Computed values

Q: What does PBEsol on HSE06 bands with spin–orbit coupling give for delafossite AgAlO2 in R-3m (-0.5% biaxial strain in the (0001) plane)?
A: The electron mobility averaged over all directions at room temperature is 98.82 cm² V⁻¹ s⁻¹, the average in-plane electron mobility at room temperature (strain plane) is 58.43 cm² V⁻¹ s⁻¹ and the 300 K electron mobility, perpendicular to the plane of strain is 179.6 cm² V⁻¹ s⁻¹.